At the r2SCAN level, tetragonal intermetallic Cu3Ag (space group P4/nmm, tetragonal) shows a shear modulus μ of 41.8 GPa, a Young's modulus of 114 GPa, a Poisson's ratio σ of 0.37, a density of 9.58 g/cm^3, a modulus of hydrostatic compression of 142 GPa and a universal anisotropy of 3.1. According to r²SCAN+rVV10, orthorhombic cesium beryllium vanadium sulfide (Cs2BeVS4) (space group Fddd, orthorhombic) has a main component V_zz of the EFG tensor at Cs of 3.71 ×10²¹ V/m², a Cs-site field-gradient asymmetry parameter of 0.49, an abs(C_Q) for Cs of 0.308 MHz, a frequency of the uppermost Cs NQR line of 0.064 MHz, a main component V_zz of the EFG tensor at Be of 0.03 ×10²¹ V/m² and a main component V_zz of the EFG tensor at V of -5.49 ×10²¹ V/m². At the r²SCAN+U level, monoclinic sodium iron oxide (Na4FeO3) (space group Cc, monoclinic) shows an electron effective mass of 0.65 m_0. According to r2SCAN, monoclinic intermetallic TiRhPt4 (space group C2/m, monoclinic) has a number of electrons in occupied 3d states per Ti atom of 2.7, a Ti 3d-band center vs. E_F (occupied states) of -2.79 eV, a number of electrons in occupied 4d states per Rh atom of 8.2, a Rh 4d-band center vs. E_F (occupied states) of -2.86 eV, a number of electrons in occupied 5d states per Pt atom of 8.9 and a Pt 5d-band center vs. E_F (occupied states) of -3.69 eV. At the r2SCAN level, monoclinic titanium tungsten aluminum carbide (Ti4W2Al3C3) (space group C2/c, monoclinic) shows an average QTAIM atomic volume of Ti of 9.7 Å³, an average QTAIM atomic volume of W of 18.4 Å³, an average QTAIM atomic volume of Al of 17.4 Å³ and an average QTAIM atomic volume of C of 11.0 Å³. At the r2SCAN level, monoclinic sodium chromium titanium sulfide (NaCrTiS4) (space group Cm, monoclinic) shows an electron DOS effective mass of 4.8 m_0, an effective density of states at the conduction band edge at 300 K of 2.6e+20 cm^-3, a ΔE to next CB (same spin) of 0.02 eV, a valence-band hole effective mass of 0.77 m_0, a hole density-of-states effective mass of 1.7 m_0 and a N_V (300 K) of 5.8e+19 cm^-3. At the r2SCAN level, Y5ScP6 (space group C2/m) shows a stiffness matrix element C44 of 76.0 GPa, a stiffness matrix element C55 of 75.7 GPa, a stiffness matrix element C66 of 63.4 GPa, a stiffness matrix element C15 of -17.2 GPa, a stiffness matrix element C25 of 16.9 GPa and a stiffness matrix element C35 of 0.0 GPa. At the r2SCAN level, orthorhombic intermetallic Ca2Cu5Al5 (space group Pmmm, orthorhombic) shows a ρ × λ (worst axis) of 16.1 ×10⁻¹⁶ Ω m².